DFT results

formula, system, functional, remark, isotropic ⁷³Ge hyperfine coupling a [MHz], axial ⁷³Ge hyperfine coupling b (A∥ = a + 2b) [MHz]
α-germanium, "substitutional S impurity neighboring a lattice vacancy (S_Ge–Vac_Ge), at the measured lattice, charge +1, spin 1/2, about Cs symmetry, nucleus: Ge with 4 Ge at 2.44 to 2.48 Å, 5.85 Å from the atom with the most spin, mean of 2 alike", HSE, "probably depends on the cell's size; sensitive to the k-mesh; rough, as it's sensitive to the k-mesh; the isotropic part lacks core polarization", -10.6, -2.27
argutite (germanium oxide), "substitutional As on the Ge site neighboring substitutional As on the Ge site (As_Ge–As_Ge), charge +1, spin 1/2, about C2v symmetry, nucleus: Ge with 6 O at 1.85 to 1.92 Å, 2.87 Å from the atom with the most spin", DD-PBE0 on HSE06 geometries, this charge is never the stable one; the isotropic part lacks core polarization, -22.3, -0.06